Calculated properties

an Ir2In3(0001) slab [P-3m1] (16.5 Å thin film) was studied in r2SCAN, where its density of states N(E) averaged over approximately EF ± 0.2 eV equals 0.507 states/eV per atom.
Within HSE06, a GdS2(001) slab [P21/c] (11.6 Å thin film) is found to have a magnetization M of 2.33 μB per atom.
The point defect Ga(Sb) in Hf2Ti2BiSb [I4mm] (1-in-5 replacement) was studied in r2SCAN, where its density of states N(E) averaged over approximately EF ± 0.4 eV equals 0.656 states/eV per atom.
The point defect P(N) (site 3 of 5) in Ga7AlN5As3 [P1] (1-in-10 replacement) was studied in PET-OMAD-S (machine-learned potential), where its ΔE_sub equals 0.36 eV.
Within HSE06, a (100)-oriented film of CaCuAl (≈14-Å-thick layer with the outermost Cu substituted by Zn, indices in the ordered crystal's lattice basis) is found to have a density of states N(E) averaged over approximately EF ± 0.2 eV of 0.387 states/eV per atom.
Within r2SCAN, the point defect Y(Ba) in Ba6IrPt2 [R-3] (1-in-24 replacement) is found to have a ΔE_sub of -0.15 eV.
Within r2SCAN+rVV10, the point defect V(N) (q = 0) in ScTiN [Pnma] (24-atom supercell, elemental reference states) is found to have a defect formation energy of 4.96 eV.
Hf2NbMo3 [R-3m] was studied in r2SCAN, where its a equals 5.350 Å and its lattice constant c equals 13.33 Å.